| formula | space group | case | theory | remark | donor transition level of the dopant below the conduction-band minimum [eV] | depth of the defect's deepest level from the nearer band edge [eV] |
|---|---|---|---|---|---|---|
| K2Te3Th | C2/m | I substituting for Te | r2SCAN, against HSE06's band edges | - | 0.46 | 0.46 |
| O4Rb4Th | C2/m | F substituting for O | a hydrogen-like model (on r2SCAN's band mass) | a hydrogen-like estimate | 0.08 | 0.08 |